First-principles data

## gallium phosphide (GaP), V_Ga-Si_Ga pair, charge +1, spin 3/2, about Cs symmetry, nucleus: P with 4 Ga at 2.36 to 2.37 Å, 6.7 Å from the atom with the most spin, mean of 2 alike
HSE06 results
remark: the ground state is unsure
spin density integrated over the atom's Voronoi cell: 0.046 electrons
site-projected net spin of s character (PAW sphere): 0.002 electrons
net p-electron spin within the atom's projector augmented-wave sphere: 0.028 electrons

## AlAs (F-43m) with Zn on 1.56% of the Al sites (3.4×10²⁰ cm⁻³), periodic array of neutral dopants, at the undoped r2SCAN lattice, no spin-orbit coupling
r²SCAN results
remark: not checked against measurements
Fermi level position below the valence band maximum: 0.087 eV
depth of the Fermi level below the CBM: 1.846 eV

## F/a-Al2O3 at 7.2 F atoms nm⁻², C atom (bonded to O and 2 C; one of 2 alike) of intact adsorbed hexafluoroacetylacetone (enol), surface coverage 0.90 nm⁻²
r2SCAN on r2SCAN+rVV10 geometries results
remark: one small patch, and a learned potential made the glass; the surface is metastable, as it has a lower form
ground-state partial charge on C from Bader analysis: 0.77 e
initial-state C 1s CLS range over like atoms (max − min): 0.21 eV

## reaction TiF4(g) + 7/2 SiHCl3(g) + 4 H2(g) → TiSi2(s) + SiHF3(g) + 1/2 SiF2(g) + 21/2 HCl(g)
ωB97M-V with measured sublimation enthalpies and rev-vdW-DF2's formation energy of the solid results
remark: this method missed its lab check
ΔH_rxn(298 K): 6.77 eV

## Ba/Zr co-doped SrTiO3 perovskite (4 Ba replacing Sr and 4 Zr replacing Ti per 8 f.u.), one special quasirandom structure, stress-free, space group P1, pseudo-cubic axes ordered a ≤ b ≤ c
r2SCAN+rVV10 results
remark: not checked against measurements; the cell is polar, so this may be a frozen ferroelectric's response; omits the quantum motion that keeps real SrTiO3 non-polar; includes local shifts around the defects
ionic polarization calculated from formal charges: 13.0 μC/cm2

## amorphous In-Ga-Zn oxide (In:Ga:Zn = 4:1:1), O atom (bonded to 2 In and 1 Ga at 1.99 to 2.09 Å), defect-free, quenched sample 5
r2SCAN with semicore states results
remark: such values missed their lab check; a learned potential made the glass
¹⁷O quadrupole coupling constant (C_Q): 6.11 MHz

## (CH3)2NNH2 adsorbed on a (111) rhodium surface already carrying 1.9 acetylacetonate groups per square nanometer, 1.57 nm² cell, acac: acetylacetonate
rev-vdW-DF2 results
net atoms-in-molecules (AIM) charge of the adsorbate: 0.34 e
ΔWF on adsorption: -0.49 eV
highest harmonic wavenumber of the adsorbate: 3334 1/cm

## cubic AlOs in Pm-3m, Ti diffusion via vacancies, Al-site species + V_Al pair, chemical-potential range cut off by elemental precipitation or spontaneous vacancies, stability against other compounds not imposed
RPBE on r2SCAN geometries results
remark: the same calculation in r2SCAN missed its lab check; diffusion in real samples may be far faster
E_a for diffusion, equilibrium c_v, Os-rich: 6.16 eV
E_a for diffusion, equilibrium c_v, Al-rich: 6.89 eV

## a C dangling bond (backed by three C) near the interface of SiO2 on diamond(111), 0.7 Å into the diamond from interface 1, total charge 0, reaction: C• + H2O → C-OH + H
r2SCAN+rVV10 results
remark: one path at one site in one model; an end point may not be fully relaxed; not checked against measurements
forward energy barrier: 3.17 eV
reverse barrier: 0.64 eV
energy of the final state relative to the initial state: 2.53 eV

## clean silicon (111) surface with a 2×2 array of adatoms, reaction B(CH3)3(g) → B(CH3)2* + CH3* (dissociative adsorption; B(CH3)2 goes to the Si rest atom and CH3 to the Si adatom) at an adatom and the nearest rest atom (bare Si and bare Si), 1.54 nm² surface cell
r2SCAN+rVV10 results
remark: this method missed its lab check on barriers
activation energy from the adsorbed state: 0.83 eV
apparent activation energy (TS relative to the separated reactants): 0.19 eV
reverse barrier: 1.94 eV
ΔE‡_overall, largest rise from any state to a subsequent one: 0.83 eV

## the reaction SiH2I2* → SiHI2* + H* on Si-terminated CoSi2(111) precovered with 3.4 acac per nm², 1.49 nm² cell, acac: acetylacetonate
optB88-vdW//rev-vdW-DF2 results
remark: the same calculation in rev-vdW-DF2 missed its lab check on clean surfaces' barriers; the layer has a lower arrangement that the search missed; the surface itself rearranges; counts from the reactant's rearranged layer; the top may be too high, as its layer is in a higher form than the reactant's; the clean surface's cell may differ in width; the clean surface's value is doubtful
E_TS(covered) − E_TS(clean), both relative to the gas phase: 0.66 eV

## 1L AlSe (GaSe type) on polar 1L Ga2Se3 (α-In2Se3 type), 1×1 over 1×1 cells, lattice matched by straining the polar layer, polar layer's dipole directed away from GaSe-type AlSe at its sixfold side
optB86b-vdW results
remark: not checked against measurements
valence band offset (GaSe-type AlSe's edge minus the polar layer's): 0.064 eV
valence band edge of GaSe-type AlSe relative to the vacuum below the polar layer: -4.839 eV
conduction band offset (GaSe-type AlSe's edge minus the polar layer's): 0.939 eV
conduction band edge of GaSe-type AlSe relative to the vacuum below the polar layer: -2.925 eV

## elementary step H2O* + I* → HI* + OH* on Pt(111)
r2SCAN+rVV10//rev-vdW-DF2 results
remark: not checked against measurements
reaction energy E_rxn, non-interacting separate adsorbates: 2.33 eV

## amorphous InGaZnO4 (cooled at 270 K/ps), O atom (neighbours Zn at 2.03 Å (which has 5 O), In at 2.09 Å (4 O), Zn at 2.20 Å (5 O), In at 2.21 Å (6 O); 3.37 Å from the defect) at an O vacancy holding one H (charge 0; as H on metal; the missing O was bonded to 1 In, 1 Ga and 2 Zn; nearest metals Ga at 1.8 Å, Zn at 1.9 Å, Zn at 2.2 Å, In at 2.4 Å and Zn at 3.4 Å)
HSE06 on r2SCAN geometries results
remark: a learned potential made the glass; it may ionize in a larger cell; this form is never the stable one in HSE06
spin-up minus spin-down s-electron count in the atomic PAW sphere: 0.004 electrons
α minus β p-electron population in the atom's PAW sphere: 0.047 electrons

## bare Ir(111), O atom (bonded to C; one of 3 alike) of intact adsorbed Co(CO)3(NO), coverage 0.98 per nm²
r2SCAN ΔSCF on r2SCAN+rVV10 geometries results
remark: its lab check passed, but had no case like this; at best metastable, as a reacted form is lower
BE(O 1s) relative to the Fermi edge with single-line experimental calibration: 531.28 eV

## ferroelectric orthorhombic hafnia, Ta_Hf-La_Hf pair, charge -3, spin 1/2, about C1 symmetry, nucleus: Hf with 7 O at 2.07 to 2.50 Å, 3.05 Å from the atom with the most spin
DD-PBE0 on HSE06 geometries results
remark: the electron may be partly the host's own
spin density integrated over the atom's Voronoi cell: 0.099 electrons